Computed values

Q: What does GGA-PBEsol give for ZrHf2N2 [R3m, #160] (at 2.5 GPa)?
A: The reflectance at 589 nm is 55.23 %, the refractive index at 589 nm is 2.687, the extinction coefficient at 589 nm is 3.227, the refractive index at 193 nm is 2.276 and the extinction coefficient at 193 nm is 1.861.

Task: estimate the r²SCAN result for ordered Cd0.25Zn0.75O [P-4m2, #115] (-0.75% biaxial strain in the (001) plane).
Answer: reflectance at 589 nm 13.24 %, refractive index at 589 nm 2.000, extinction coefficient at 589 nm 0.470, refractive index at 193 nm 1.907 and extinction coefficient at 193 nm 0.491